DFT-PBEsol run on ZrSi2CGe2 (space group Imm2) finished: density ρ = 4.567 g cm⁻³, average nearest-neighbor distance = 2.179 Å, lattice parameter a = 3.149 Å, b = 3.872 Å, unit-cell parameter c = 18.18 Å, average distance from the Zr site to its 2 nearest neighbors = 2.181 Å
SevenNet-l3i5 (machine-learned potential) run on MgCd2Hg3S6 (magnesium cadmium mercury sulfide) (space group P3m1) finished: average volume per atom = 26.1 A^3/atom